{"formula": "CeSi₃N₅", "sg": "P2₁2₁2₁", "xc": "DFT (r2SCAN)", "formation energy [eV/atom]": -1.45}